| crystal | space group | functional | remark | result |
|---|---|---|---|---|
| tetragonal CaNbNO₂ | #99 | DFT (PBEsol) | - | reciprocal of the direction-averaged inverse hole effective mass 0.616 mₑ; VRH shear modulus G 45.72 GPa; E_VRH 119.2 GPa; C11 251.2 GPa; C12 62.55 GPa |
| CaAsPN4 | Cc | r2SCAN+D4 | - | reciprocal of the direction-averaged inverse hole effective mass 1.657 mₑ |
| monoclinic YAgSe₂ | #10 | r2SCAN meta-GGA | - | reciprocal of the direction-averaged inverse hole effective mass 0.688 mₑ |
| monoclinic ordered Mg₀.₄Cd₀.₄Hg₀.₂Se₀.₂Te₀.₈ | #8 | optPBE-vdW | - | reciprocal of the direction-averaged inverse hole effective mass 0.219 mₑ; Cd₄HgSeTe₄–Mg₄HgSeTe₄ mixing energy (Imm2 endmembers as reference) 2.018 meV/atom |
| orthorhombic MgSiAs₂ (magnesium silicon arsenide) | #33 | r2SCAN+D3(BJ) | - | reciprocal of the direction-averaged inverse hole effective mass 0.345 mₑ |
| BeCdZnTe2Se | C2 | r2SCAN meta-GGA | - | reciprocal of the direction-averaged inverse hole effective mass 0.291 mₑ |
| Li4OI2 | I4/mmm | DFT (PBEsol) | doubtful | reciprocal of the direction-averaged inverse hole effective mass 1.070 mₑ |
| monoclinic In₂C₃N₆ | #12 | DFT (PBEsol) | doubtful | reciprocal of the direction-averaged inverse hole effective mass 2.626 mₑ |